{"compound": "monoclinic Ba₂Ag₅BiSe₃S₃", "space_group": "Cm, #8", "method": "DFT (PBEsol)", "volume [Å³ per atom]": 23.8}